gas-phase dissociation SbH2(OMe) → SbH(OMe) + H by ωB97M-V//ωB97X-D3(BJ) (remark: not checked against measurements) -> ΔE_diss(0 K) 2.73 eV
atomic F adsorbed on bare tetragonal W2N(001), of the β-Mo2N type, coverage 0.68 per nm² by r2SCAN+rVV10 (remark: the clean slab may have lower forms; the surface is metastable, as it has a lower form; a bond of the surface opens) -> length of the shortest adsorbate-to-surface F-W bond 1.93 angstrom
hydroxylated monoclinic HfO2(001), with 7.6 bridging OH per nm², reaction O-H* + GaMe3 → O-GaMe2* + CH4 (first ligand exchange), 1.06 nm² surface cell by rev-vdW-DF2//r2SCAN+rVV10 (remark: r2SCAN+rVV10 missed its lab check on barriers) -> E(TS) − E(adsorbed reactants) 0.53 eV, ΔETS (vs. separated reactants) -0.40 eV, ΔE‡_rev (adsorbed products → TS) 0.89 eV, overall activation energy (maximum energy increase from any state to any later state, including desorption) 0.53 eV
beta-gallium sesquioxide (C2/m, No. 12), As incorporated on the O sublattice (AsO), charge -1, on the O site with 3 Ga at 1.84 to 1.94 Å, atom: Ga with 3 O at 1.85 to 1.87 Å and 1 As at 2.25 Å, 2.2 Å from the defect by r2SCAN ΔSCF (remark: such values missed their lab check, which had only other elements) -> ΔEB(Ga 2p) relative to the same site in the perfect lattice -0.72 eV, ΔEB(Ga 2p) relative to the perfect-crystal Ga site average -0.67 eV, initial-state Ga 2p binding-energy shift with respect to the corresponding site in the pristine crystal -0.25 eV, screening contribution to the Ga 2p binding-energy shift with respect to the corresponding site in the pristine crystal -0.47 eV
gas-phase dissociative electron attachment e⁻ + SnCl2(NEt2) → SnCl(NEt2)⁻ + Cl by ωB97M-V//ωB97X-D3(BJ) (remark: not checked against measurements) -> thermochemical onset at 0 K 1.37 eV
diamond cubic elemental silicon, In on a lattice site (InSi) by hybrid DFT (HSE06) (remark: may be too deep; not checked against measurements) -> trap level Et − Ev (0/-) 0.33 eV, trap depth Ec − Et (0/-) 0.81 eV; vs observed: Si (Fd-3m): defect level above the valence band 0.16 eV (for In, 300 K, acceptor); Si (diamond, Fd-3m): defect level above the valence band 0.16 eV (for In, acceptor)
organosilicate glass (SiCOH) with one methyl group to each Si (modelled as Si22C22O33H66), one N2 molecule, at one cell's bottleneck, centred 1.54 Å from the nearest atom of the undisturbed glass, closest contact N to H 2.46 Å by PBE0-D3(BJ) on r2SCAN+rVV10 geometries (remark: not checked against measurements; the glass is a bond-switching model; the gas only turns or shifts at the saddle; the top is approximate, as no saddle converged) -> activation energy of permeability (peak of the lowest-barrier path across the glass, gas-phase reference) 0.47 eV, activation energy for diffusion, from the most stable site to the top of the easiest path through the glass 0.62 eV
InGaZnO4 (amorphous, quench rate = 270 K/ps), In atom (bonded to 5 O; to 6 O without the defect; 2.54 Å from the defect) at an O vacancy holding one H (charge -1; as H on metal; the missing O was bonded to 2 In and 1 Ga; nearest metals Zn at 1.7 Å, In at 2.0 Å, In at 2.5 Å, Zn at 3.0 Å and Ga at 3.5 Å) by DFT (r2SCAN) (remark: not checked against measurements; a learned potential made the glass; it may ionize in a larger cell; metals trap two of the electrons, and in HSE06 such forms are almost never as stable as charge +1; without the cell's charged background, about 0.2 eV higher per unit of positive charge; with the core hole its sign may differ) -> initial-state ΔBE(In 1s) vs. the In mean in the defect-free film -0.36 eV, initial-state In 1s core-level shift (CLS) from the same atom's binding energy in the pristine structure -0.43 eV